{"compound": "stannite CuZn2GaSe4", "space_group": "I-42m", "method": "GW (G₀W₀@r2SCAN)", "calculated minimum direct energy gap [eV]": 1.529}